DFT results

compound	space group	system	functional	remark	result
the aqueous cleavage of the Si-N bond of Si(OPO(OH)2)(OH)2-NHSiH3 (a cluster model of nitride in phosphoric acid) by HF2⁻ with NH4⁺	-	3 further explicit waters, etchant at 1 mol/L, its parts already together, associative path	r²SCAN-D4/SMD//B3LYP-D4	this method missed its lab check	Gibbs energy of the reactant complex relative to the separated reactants (25 °C) -17.5 kJ/mol; Gibbs energy of the first transition state relative to the separated reactants (Si-F forms and H transfer, 25 °C) 0.6 kJ/mol; Gibbs energy of the intermediate relative to the separated reactants (adduct, 25 °C) -50.7 kJ/mol; Gibbs energy of the second transition state relative to the separated reactants (Si-N breaks, 25 °C) -37.4 kJ/mol; Gibbs energy of the product complex relative to the separated reactants (25 °C) -97.3 kJ/mol
monoclinic zirconium dioxide	-	complex formed by a Si substitutional on Zr and a Ti substitutional on Zr, charge -1, spin 1/2, about C1 symmetry, nucleus: Ti with 7 O at 2.01 to 2.37 Å and 1 Si at 2.84 Å, part of the defect and with the most spin	r²SCAN on HSE06 geometries	-	net spin on the atom (in its Voronoi cell) 0.873 electrons
amorphous GeS2	-	reaction Ge-S + H2 → Ge-H + H-S of one molecule with one Ge-S bond, at one 2.33 Å bond picked for a low transition state, with the attacked Ge bonded to 4 S, and the leaving S to 3 Ge at angles of 76° and 81° to the bond	r²SCAN+rVV10	a learned potential made the glass; a higher saddle may lie on the way	zero-point correction to the transition-state energy (relative to the free gas and the empty glass) 0.11 eV
the reaction Ta(NH2)I3* → Ta(NH)I3* + H* on N-terminated ε-TaN(10-11)	-	-	rev-vdW-DF2	this method puts whole depositions too far uphill; a pose with a barely broken bond is lower	reaction energy (each species adsorbed separately) -0.04 eV
surface reaction AlI3* → AlI2* + I* over θ-CuAl2(101) (Al/Cu termination)	-	-	r²SCAN+rVV10//rev-vdW-DF2	the same calculation in rev-vdW-DF2 missed its lab check; the top lies below the separated reactants or products	activation barrier from the adsorbed reactant -0.01 eV; energy of the transition state relative to the gas-phase reactant -2.16 eV
Al2Sc	Fd-3m	free-standing 0.62 nm thick (110) film, 5 atomic layers, both faces Al-terminated, 300 K, current along [001]	PBEsol on rescaled r²SCAN geometries	not checked against measurements; functionals differ widely on its moments	ballistic conductance per width (Fermi level shifted by -0.2 eV) 4.42 G₀/nm; ballistic conductance per width (Fermi level shifted by -0.1 eV) 5.57 G₀/nm; ballistic conductance per width (Fermi level shifted by +0.1 eV) 3.58 G₀/nm; ballistic conductance per width (Fermi level shifted by +0.2 eV) 4.28 G₀/nm
hexagonal La2O3	P-3m1	F on O's site next to Zr on La's site, charge +1, spin 1/2, on the O site with 6 La at a mean 2.73 Å, about C1 symmetry, nucleus: La with 7 O at 2.31 to 2.80 Å, 3.73 Å from the atom with the most spin	DD-PBE0 on HSE06 geometries	hardly checked against measurements for such a metal; the isotropic part lacks core polarization	isotropic ¹³⁹La hyperfine coupling a 50.0 MHz; axial ¹³⁹La hyperfine coupling b (A∥ = a + 2b) -0.98 MHz
parallel bilayer of CdI2-type PbBr2 with its upper layer shifted 7/12 of the cell's long diagonal from AbC CaB stacking	-	bottom-up stacking notation with anions in capitals, the AbC AbC registry lies at 1/3	r²SCAN+rVV10	not checked against measurements	energy relative to AbC AbC stacking 8.69 meV per unit cell; interlayer spacing between the facing atomic planes 3.099 Å
fluorinated (-111)-oriented surface of monoclinic-phase HfO2 with fluorine at 18.3 atoms per square nanometre	-	one impact of a neutral 50 eV Ar atom, normal incidence at 0 K, aimed 0.1 Å off the highest Hf, the path missing an F 1.8 Å above the top by 0.54 Å and a top-level Hf by 0.10 Å	r²SCAN molecular dynamics	not checked against measurements; one trajectory, not a mean	number of the slab's bonds left broken (between the atoms that remain, after relaxing) 7; number of new bonds in the slab (between the atoms that remain, after relaxing) 6
(101) surface of α-cristobalite SiO2 with 4.9 F/nm²	-	ligand transfer F* + Htfac → tfac* + HF (tfac = trifluoroacetylacetonate), which hands tfac to a top Si atom (originally bonded to 3 O and 1 F), in-plane supercell area: 1.63 nm2	ωB97M-V//r²SCAN+rVV10	not checked against measurements	adsorption energy before reaction (negative if bound) -0.59 eV; reaction energy (from the separated reactants to the adsorbed products, before desorption) 0.59 eV; reaction energy (from the separated reactants to the separated products, in the surface's lowest form found) 0.52 eV
(110) facet of ZnF2	-	reaction Zn* + F* + Hdmae(g) → Zn(dmae)* + HF(g) (dmae = 2-dimethylaminoethoxide) at a top Zn atom (originally bonded to 5 F), in-plane supercell area: 1.65 nm2	RPBE//r²SCAN+rVV10	not checked against measurements	reaction energy of the ligand's uptake 0.10 eV
α-Al2O3 (surface orientation (1-102), no adsorbates)	-	ordered monolayer of the thiol C18H38S (R-SH → RS* + H*, R = octadecyl, H* on a surface anion), 2.74 molecules/nm², 2 per cell	r²SCAN+rVV10 on rev-vdW-DF2 geometries	this kind of calculation missed its lab check; such changes were mostly too negative	change in work function on coating (the step in the vacuum level, with no band bending) 0.20 eV
(0001)-oriented AlN with three-quarters of a monolayer of fluorine atoms, referenced to the topmost aluminum layer	-	N atom (bonded to 2 C and Hf, and to Al of the surface; one of 2 alike) of intact adsorbed Hf(NMe2)4, adsorption density 1.00 nm⁻²	r²SCAN ΔSCF on r²SCAN+rVV10 geometries	its lab check passed, but had no case like this; the slab has an unscreened polarization field; partly dissociated, with a bond stretched by over 18%; the slab's own field lowers the top's lines by roughly 0.55 eV against the substrate's; a bond of the surface opens	core-level N 1s binding energy (from the vacuum level of the adsorbate-free surface, calibrated to one measured line) 404.60 eV; core-level N 1s binding-energy shift (relative to the substrate's own line) 1.27 eV; initial-state part of the N 1s shift (relative to the substrate's own line) 0.96 eV
zinc-blende CdS	F-43m	Ir on Cd's site	HSE06	spin-orbit coupling matters here, and is left out; less sure for a partly filled d or f shell	transition level above valence band (+2/+1) 0.51 eV; transition level below conduction band (+2/+1) 1.60 eV; transition level above valence band (+1/0) 0.99 eV; transition level below conduction band (+1/0) 1.12 eV
zinc blende gallium arsenide	F-43m	vacancy-assisted diffusion of substitutional Hf on Ga sites, path: the lowest for long-range travel, charge -2	r2SCAN	a rival form or path lies close; this method missed its lab check	migration barrier at a hydrostatic volume change of -1.5% 1.940 eV; migration barrier at a hydrostatic volume change of +1.5% 1.914 eV; migration barrier at -2% biaxial strain in the (001) plane in the most favourable orientation 1.854 eV; migration barrier at +2% biaxial strain in the (001) plane in the most favourable orientation 1.802 eV; migration barrier at -1% strain under uniaxial stress along [110] in the most favourable orientation 1.900 eV; migration barrier at +1% strain under uniaxial stress along [110] in the most favourable orientation 1.896 eV
interstitial hydrogen in amorphous aluminum tin zinc oxide (Al:Sn:Zn = 1:2:4)	-	-	DD-PBE0	a learned potential made the glass; not checked against measurements; leaves out levels buried in the valence band; some of its traps are shallow in r2SCAN, and may ionise in a larger cell	standard deviation over sites of the filled Kohn-Sham defect level (charge -1, as a hydroxyl beside two trapped electrons) 0.53 eV